First-principles data

Neutral O at an interstitial site in MgAu6In (P-6m2) (supercell size: 24 atoms) was studied in DFT (r2SCAN), where its density of states within about 0.4 eV of the Fermi energy equals 0.272 states/eV per atom.